Simulation summary

crystal  functional  remark  result  measured
rhombohedral RbSmS2 (0001)/monoclinic HfSe3 (001) heterostructure  r²SCAN+rVV10 with HSE06 band edges  4f levels left out  valence offset (film less substrate) 0.10 eV; conduction offset (film less substrate) 2.36 eV  -
tetragonal AlGaAs2 (112) [zincblende (110)]/tetragonal CuInSe2 (110) heterostructure, coincidence cell 2  r²SCAN+rVV10 with HSE06 band edges  not checked against measurements  valence offset (film less substrate) -0.01 eV; conduction offset (film less substrate) 1.00 eV  -
hexagonal SrCuAs (0001) covered by β-PbF2 (111)  r²SCAN+rVV10  -  work of separation 1.00 J/m²; shortest distance across 2.35 Å; interface dipole 1.04 eV  -
rhombohedral MoS2 (0001) covered by cubic SrTiO3 (100)  r²SCAN+rVV10  -  work of separation 0.51 J/m²; shortest distance across 2.85 Å; interface dipole 0.25 eV  -
W(110) on Zr-ended CaZrO3(010) (orthorhombic perovskite structure)  r²SCAN+rVV10 with HSE06 band edges  -  electron barrier 1.94 eV  -
monolayer WSSe (Se side down) supported on Bi (0001)  r²SCAN+rVV10 with HSE06 band edges  this method failed a lab check: a barrier's change between two contacts, against spectra  electron barrier 0.549 eV; hole barrier 1.381 eV  -
WSeS on HfSe2  r²SCAN+rVV10 with HSE06 band edges  this method failed a lab check: barrier for holes  hole barrier from the lower sheet into the upper 0.031 eV  -
Si (111)–NiSi interface  r²SCAN with HSE06 band edges  this method failed its lab check  electron barrier 0.60 eV; hole barrier 0.52 eV  NiSi on Si: Schottky barrier for electrons 0.66 eV (n-type Si, polycrystalline silicide, same on (111) and (100)), Schottky barrier for holes 0.39 eV (p-type)
β-Al1.5Ga0.5O3/β-AlIn0.25Ga0.75O3 on β-AlIn0.25Ga0.75O3(010)  a dielectric-dependent hybrid+SOC  -  electron barrier from the first layer into the second -0.875 eV; theoretical first layer's gap 6.736 eV; theoretical second layer's gap 5.796 eV  -
a-HfO2–crystalline Ti3Al interface, interfacial oxygen 2 nm⁻²  r²SCAN  a learned potential made the glass  work function of the parted electrode 4.216 eV; unrelaxed work of separation 4.187 J/m²  -
diamond (110)–Ru2Si interface  r²SCAN with HSE06 band edges  this method failed its lab check  electron barrier 4.59 eV; hole barrier 0.71 eV  -
SiC (100) (F-43m)/pyrite-type RuSe2 (100) heterostructure  r²SCAN+rVV10 with HSE06 band edges  -  valence offset (film less substrate) -0.56 eV; conduction offset (film less substrate) 0.44 eV  -